First-principles data

When Ba on Hf's site next to a vacancy of O in monoclinic HfO2 (P21/c) (charge -3, spin 1/2, on the O site with 3 Hf at a mean 2.08 Å, about C1 symmetry, nucleus: Hf with 7 O at 2.05 to 2.24 Å, 3.49 Å from the atom with the most spin) is calculated with PBEsol on HSE06 geometries (remark: hardly checked against measurements for such a metal; the orbital term is left out, and may be large; the isotropic part lacks core polarization), the ¹⁷⁷Hf Fermi contact hyperfine interaction is 11.0 MHz and the dipolar ¹⁷⁷Hf hyperfine coupling constant T (A∥ = a_iso + 2T) is 0.48 MHz.